DFT results

DFT-r2SCAN run on Bi2Na2OTi2 (space group I4/mmm) finished: mean net atomic charge of Na from Bader analysis = 0.81 e, mean net atomic charge of Ti from Bader analysis = 1.37 e, mean net atomic charge of Bi from Bader analysis = -1.47 e, mean net atomic charge of O from Bader analysis = -1.43 e